Simulation summary

| Compound | Symmetry | Theory | Result |
|---|---|---|---|
| Ca2Au5Ge2 | #123 | r2SCAN meta-GGA | mean Bader basin volume V_Bader of Ca 13.4 Å3; mean Bader basin volume V_Bader of Au 23.7 Å3; mean Bader basin volume V_Bader of Ge 18.7 Å3 |
| Y3RhIr2ZnSn2 | #38 | r2SCAN meta-GGA | mean Bader basin volume V_Bader of Y 14.8 Å3; mean Bader basin volume V_Bader of Rh 22.0 Å3; mean Bader basin volume V_Bader of Ir 27.9 Å3; mean Bader basin volume V_Bader of Zn 17.1 Å3; mean Bader basin volume V_Bader of Sn 22.0 Å3 |
| CaAu2ZnGa | I-4m2 | r2SCAN meta-GGA | mean Bader basin volume V_Bader of Ca 14.3 Å3; mean Bader basin volume V_Bader of Au 27.7 Å3; mean Bader basin volume V_Bader of Zn 14.9 Å3; mean Bader basin volume V_Bader of Ga 16.4 Å3 |
| TiRu4Ga3 | I4/mmm | r2SCAN meta-GGA | mean Bader basin volume V_Bader of Ti 8.8 Å3; mean Bader basin volume V_Bader of Ru 16.7 Å3; mean Bader basin volume V_Bader of Ga 11.2 Å3 |